a-SiO<sub>2</sub> with OH coverage of 4.1 nm⁻², surface Si atom (bonded to 3 O, and to O of the adsorbate; 1.8 Å below the adsorbate-free surface's top heavy atom) beside the adsorbed product of the step OH* + CF3COOH → O2CCF3* + H2O, surface coverage 0.69 nm⁻²; r²SCAN+rVV10 (remark: one small patch, and a learned potential made the glass; the surface is metastable, as it has a lower form; the product may have lower forms); d<sub>min</sub>(Si–O) 1.59 Å; length of the longest silicon–oxygen bond 1.63 Å; Si(surface)-O(adsorbate) bond distance 1.67 Å
Ru(0001), with a full layer of H in fcc hollows, Si atom (in C9H24NO3Si, which has no bond to the surface; bonded to 3 O and C) of reacted (3-aminopropyl)triethoxysilane (turned into C9H24NO3Si (with H from the slab, with no bond to the surface)), coverage 0.63 per nm²; r²SCAN+rVV10 (remark: other products may be lower); d<sub>min</sub>(Si–O) 1.62 Å; length of the longest silicon–oxygen bond 1.65 Å; bond distance R(Si–C) 1.86 Å; height above the topmost non-hydrogen atom of the adsorbate-free surface 4.9 Å